Calculations on (111) cleavage through a layer of interstitial He in Rh (space group Fm-3m, cubic) (4.0 He atoms/nm² (1 per 4 primitive surface cells), charge-neutral supercell, cleaved between atomic layers 2.19 Å apart) with r2SCAN (remark: not checked against measurements; r2SCAN probably overstates the clean faces' magnetism) yield a relaxed ΔW_sep per He atom (bulk-to-surface E_seg, negative if embrittling) of -5.10 eV, a relative change in relaxed cleavage energy compared with the pristine crystal of -71.9 % and an ideal work of separation to form two relaxed surfaces of 1.276 J/m².